Within HSE06, a Tc substitutional on Ti (Tc<sub>Ti</sub>) in tetragonal STO in I4/mcm, No. 140 (charge +2, spin 1/2, about C1 symmetry, nucleus: Sr with 12 O at 2.65 to 2.87 Å, 3.42 Å from the atom with the most spin) (remark: some of the distortion may be the host's own; the isotropic part lacks core polarization) is found to have an isotropic ⁸⁷Sr hyperfine coupling constant of -0.68 MHz and a ⁸⁷Sr anisotropic hyperfine coupling b (A∥ = a + 2b) of -0.16 MHz.